Computed values

Ca3V2O6 (space group R-3c, No. 167) was studied in MACE-MPA-0 (machine-learned potential) (remark: without LO-TO splitting), where its ω_max(Γ) equals 584 cm^-1.
PdPtFe6 (space group P-6m2, No. 187) was studied in EAM (force field) (remark: without LO-TO splitting), where its ω_max(Γ) equals 267 cm^-1.
Co2BiSbO8 (space group Immm, No. 71) was studied in MACE-MPA-0 (machine-learned potential) (remark: without LO-TO splitting), where its ω_max(Γ) equals 576 cm^-1.
Within PET-OMat-S (machine-learned potential), ScTiRh2 (space group P4/mmm, No. 123) (remark: without LO-TO splitting) is found to have an ω_max(Γ) of 297 cm^-1.
Within r2SCAN+D3(BJ), C2Cl4N3P (space group Cmcm, No. 63) (pressure: 2 GPa) (remark: without LO-TO splitting) is found to have an ω_max(Γ) of 1554 cm^-1.
TaHgCu (space group P4/nmm, No. 129) was studied in PET-OMat-S (machine-learned potential) (remark: without LO-TO splitting), where its ω_max(Γ) equals 180 cm^-1.
Within PET-OMat-S (machine-learned potential), CoPt3 (space group P4/nmm, No. 129) (remark: without LO-TO splitting) is found to have an ω_max(Γ) of 227 cm^-1.
Within PBEsol, CsKAs3 (space group Fmmm, No. 69) (remark: without LO-TO splitting) is found to have an ω_max(Γ) of 283 cm^-1.
Hf6MnAs2 (space group P-62m, No. 189) was studied in PET-OMat-S (machine-learned potential) (remark: without LO-TO splitting), where its ω_max(Γ) equals 228 cm^-1.
Mo3VS8 (space group Pmm2, No. 25) was studied in rVV10 (remark: without LO-TO splitting), where its ω_max(Γ) equals 436 cm^-1.
RuAuCd2In2 (space group P4/mmm) was studied in PBEsol (remark: without LO-TO splitting), where its ω_max(Γ) equals 201 cm^-1.
Within PBEsol, NaMgSb (space group P4/nmm, No. 129) (uniaxially strained by -1% along [110]) (remark: without LO-TO splitting) is found to have an ω_max(Γ) of 281 cm^-1.